Simulation summary

According to transition-state theory on optB88-vdW//r2SCAN+rVV10 (no better than guessing on published processes), the initial uptake of (benzene)(1,3-cyclohexadiene)ruthenium after the inhibitor aniline (100 Pa; a layer with a one-molecule gap in each cell wherever it stays) on clean TiN(100) vs. amorphous Si$_{3}$N$_{4}$ (4.3 NH$_{2}$/nm², 4.3 NH/nm²) (p$_{precursor}$ = 10 Pa) (remark: r2SCAN+rVV10 missed its lab check on sticking probabilities; first steps on ideal surfaces, not a film's selectivity; one patch of a glass that a learned potential made; the limits are for a further step that takes 1 s or no time; the slab has a lower form; this approach missed its lab check on selectivity; uptake on Si3N4 may be too low; uptake on TiN(100) is rough) has a lower limit of log10 of the uptake rate on TiN(100) over that on Si3N4 (150 °C) of -12.3, a lower limit of log10 of the uptake rate on TiN(100) over that on Si3N4 (250 °C) of -10.0, a lower limit of log10 of the uptake rate on TiN(100) over that on Si3N4 (350 °C) of -8.4, a upper limit of log10 of the uptake rate on TiN(100) over that on Si3N4 (150 °C) of -6.9, a upper limit of log10 of the uptake rate on TiN(100) over that on Si3N4 (250 °C) of -2.9 and a upper limit of log10 of the uptake rate on TiN(100) over that on Si3N4 (350 °C) of -1.0.